Computed values

1. ZrGeTe4 in Cmc21, electrons: r²SCAN + spin-orbit coupling (remark: The undoped crystal's own electrons and holes change the coefficient by 10 μV/K or more up to 10¹⁹ per cm³ at 600 K and up to 10¹⁹ at 900 K, and the second set's often at heavier doping and lower temperature too. Those values hang on the gap, and on giving electrons and holes the same relaxation time. r2SCAN usually makes a gap too narrow. HSE06 gives these bands a gap of 0.62 eV) Seebeck coefficient at 600 K (doping 1e+18 per cm³) -242 μV/K, Seebeck coefficient at 600 K (doping 1e+19 per cm³) -366 μV/K, Seebeck coefficient at 600 K (doping 1e+20 per cm³) -197 μV/K, Seebeck coefficient at 600 K (doping 1e+21 per cm³) -62 μV/K
2. CsAs4F13 in I-4, mobile holes (h⁺): r²SCAN + spin-orbit coupling (remark: The holes are so heavy that they may hop rather than move in bands, which the calculation assumes) Seebeck coefficient at 300 K (doping 1e+18 per cm³) 726 μV/K, Seebeck coefficient at 300 K (doping 1e+19 per cm³) 528 μV/K, Seebeck coefficient at 300 K (doping 1e+20 per cm³) 330 μV/K, Seebeck coefficient at 300 K (doping 1e+21 per cm³) 138 μV/K